DFT results

r²SCAN+rVV10 run on O2 adsorbed on GaN(0001), with three F for every four top Ga atoms, coverage 0.95 per nm², intact (remark: the slab has an unscreened polarization field) finished: Bader charge on the adsorbate (net, positive for electron loss) = 0.01 e, vacuum level shift upon adsorption = -0.55 eV, absolute value of the Hirshfeld magnetic moment on the adsorbate = 1.93 μB
r²SCAN+rVV10 run on slab of Pca2_1 Hf0.5Zr0.5O2(111) in contact on both sides with the (111) surface of short-circuited iridium electrodes, 6 cation planes thick, ordered alloy, fcc Ir strained to fit the film, abrupt single-domain model, polarization counted from cubic fluorite, with 1/2 N added for each outermost cation at its top interface, polarized toward the top interface (remark: not checked against measurements) finished: P_⊥ (E = 0, mid-film structure, vs. cubic fluorite) = 35.4 μC cm⁻², D (mid-film) = 35.8 μC cm⁻², mid-film strain along the film normal, referenced to bulk with identical in-plane lattice constants = -0.1 %, bulk value of the average out-of-plane cation–anion polar shift = 0.17 Å
r2SCAN run on additional Cl atom in a-W64B20N16, in one cell, at the highest saddle of the easiest endless path, with nearby atoms W 2.22, W 2.27, W 2.28, W 2.42, W 2.62 Å away (remark: a learned potential made the glass) finished: net Bader charge of the chlorine atom = -0.81 e, est. partial vol. of Cl = 18.0 Å3, max. displacement u_max of the host atoms (reached by W) = 1.16 Å
r2SCAN run on amorphous In-Zn-O with In:Zn = 2:1, In atom (bonded to 6 O; 2.86 Å from the defect) at interstitial H (charge +1; as a hydroxyl; nearest metals Zn at 2.4 Å, In at 2.6 Å, In at 2.8 Å, In at 2.9 Å and In at 3.0 Å) (remark: not checked against measurements; a learned potential made the glass; the structure isn't a minimum in HSE06; without the cell's charged background, about 0.2 eV higher per unit of positive charge; with the core hole its sign may differ) finished: In 1s binding energy shift without final-state effects, relative to the In average in the defect-free film = -0.33 eV, In 1s BE shift (initial state only, same atom, defective minus pristine) = -0.04 eV
r2SCAN run on amorphous In-Ga-O with In:Ga = 1:5, Ga atom (bonded to 4 O; 3.41 Å from the defect) at an O vacancy holding one H (charge +1; as H on metal; the missing O was bonded to 3 Ga; nearest metals Ga at 1.7 Å, Ga at 2.1 Å, Ga at 2.2 Å, Ga at 3.4 Å and Ga at 3.6 Å) (remark: such values missed their lab check; a learned potential made the glass; the structure isn't a minimum in HSE06) finished: nuclear quadrupole coupling constant C_Q of ⁷¹Ga = 21.2 MHz, η (EFG) = 0.67
PBEsol run on Cl impurity at the hcp Ru (20-21)[1-210] symmetric tilt GB, 1.39 solute atoms per nm² (remark: the same calculation in r2SCAN missed its lab check) finished: strongest-binding-site segregation energy, relative to the most stable site in bulk Ru (negative if bound) = -1.44 eV
r2SCAN run on rutile GeO2 (P42/mnm), Ga on Ge's site next to interstitial H, charge 0 finished: Bader charge on a single O atom at 1.1 Å from the defect centre = -1.30 e, Bader charge on a single O atom at 1.7 Å from the defect centre = -1.29 e, Bader charge on a single O atom at 2.1 Å from the defect centre = -1.29 e, Bader charge on a single O atom at 2.3 Å from the defect centre = -1.30 e, Bader charge on a single Ge atom at 2.4 Å from the defect centre = 2.58 e, Bader charge on a single O atom at 2.6 Å from the defect centre = -1.30 e
r²SCAN with a full core hole run on non-crystalline In–Ga–Zn oxide with [In]:[Ga]:[Zn] = 1:4:1, mean spectrum of 8 random O atoms, defect-free, quenched sample 8, 1 eV broadening, energy scale calibrated to ZnO's measured peak (remark: not checked against measurements; a learned potential made the glass) finished: maximum cross-section σ_max of the 1st of 2 O K-edge absorption peaks = 1.06 Mb, O K-edge XANES peak height (absolute cross section, 2nd of 2 peaks) = 0.91 Mb
RPBE//r²SCAN+rVV10 run on ScF3(100) at its fivefold site, reaction Sc(dmae)* + F* + Hdmae(g) → Sc(dmae)2* + HF(g) (dmae = 2-dimethylaminoethoxide) at a top Sc atom (originally bonded to 5 F), 1.62 nm² cell (remark: not checked against measurements; a state may be metastable; includes a rearrangement of the surface) finished: reaction energy for uptake of the ligand = 0.63 eV
HSE06 run on monoclinic HfO2 (P21/c), Ir on Hf's site, charge 0, spin 1/2, about C1 symmetry, nucleus: O with 1 Ir at 1.97 Å and 2 Hf at 2.07 to 2.09 Å, 1.97 Å from the atom with the most spin finished: isotropic part of the ¹⁷O hyperfine tensor = -2.36 MHz, anisotropic part b of the ¹⁷O hyperfine interaction (A∥ = a_iso + 2b) = -5.16 MHz, C_Q(¹⁷O) = -5.67 MHz, quadrupole asymmetry parameter = 0.58, Voronoi atomic spin population ρ = 0.021 electrons, PAW-sphere p spin population of the atom = 0.012 electrons
r2SCAN run on WSi2 (I4/mmm), vacancy-mediated Pd diffusion, on W's site, paired with a vacancy of W (remark: this method missed its lab check; may not be converged with the cell's size; an upper bound) finished: Q at fixed vacancy concentration = 6.58 eV
r2SCAN run on α-Al2O3, Zn–Zn complex (Zn_Al–Zn_Al), in its lowest form at each charge (remark: the spin is unsure; its two charges lie on unlike sites or axes; not checked against measurements) finished: (+/0) CTL above the VBM = 0.28 eV, linear pressure coefficient of ε(+1/0) − E_VBM = 2 meV/GPa, pressure derivative of the (+1/0) level depth below the conduction-band minimum = 47 meV/GPa